Computed values

- rock-salt LaTe [Fm3̄m, no. 225]: DFT (PBEsol) magnetization M 0.00 μB per atom
- Ru(101̄0) [P6₃/mmc] on top of LaNbO₄(110) [C2/c]: r2SCAN+rVV10 (remark: this method failed a lab check: work of separation) work of separation (WoS) 1.15 J m-2
- PbBrF(001) [P4/nmm]/GaAs(110) [F4̄3m] heterojunction: r2SCAN+rVV10 with HSE06 band edges Ev(film) - Ev(substrate) -2.46 eV, Ec(film) - Ec(substrate) -0.505 eV
- InP₀.₆₂₅As₀.₃₇₅/CdSe heterojunction, strained to GaSb (110): HSE06+SOC Ev(first layer) - Ev(second layer) 0.638 eV, calculated band gap Eg of the first layer 0.579 eV, calculated band gap Eg of the second layer 1.39 eV
- LaRh(010) [Cmcm] deposited on BN(100) [F4̄3m]: r2SCAN+rVV10 with HSE06 band edges (remark: this method failed a lab check: a barrier's change between two metals on one substrate) barrier height ΦBn 3.87 eV, barrier height ΦBp 1.93 eV
- Pt(001) on bixbyite-structured Sc₂O₃(110): r2SCAN+rVV10 (remark: this method failed a lab check: a work of adhesion's change between two substrates) interfacial cleavage energy 1.50 J m-2, min(W_sep, 2γ_metal) 1.50 J m-2, Young's contact angle 113 degrees
- Im-3m Na(110) on F-43m InP(110): r2SCAN+rVV10 (remark: this method failed a lab check: work of separation) work of separation (WoS) 1.13 J m-2
- CaCd₂Sb₂(011̄1) [P3̄m1] on top of MgO(100) [Fm3̄m], fit 2: r2SCAN+rVV10 work of separation (WoS) 0.207 J m-2, smallest cross-interface atomic separation 3.21 Å, interfacial dipole 0.271 eV